Computed values

compound; symmetry; functional; r2SCAN gap with the coupling [eV]
CaZrS3O12; R3c, rhombohedral; r2SCAN with spin–orbit coupling; 4.69
AgIn3Te4; P-4m2; r2SCAN with spin–orbit coupling; 0.06